Computed values

β-Ga2O3 (C2/m) with W on 4.17% of the Ga sites (1.6×10²¹ cm⁻³) (periodic array of neutral dopants, site beside 6 O, at the undoped r2SCAN lattice, second-lowest competing form, moved to the site beside 4 O, site symmetry m) was studied in DFT (r2SCAN) (remark: not checked against measurements), where its energy relative to the preferred form with site symmetry m equals 1.41 eV, its mean nearest-neighbor distance of W equals 1.944 Å, its shortest nearest-neighbor distance of W equals 1.888 Å, its longest nearest-neighbor distance of W equals 1.977 Å, its displacement of W from the lattice site equals 0.49 Å and its magnetic moment per dopant equals 1.99 μB.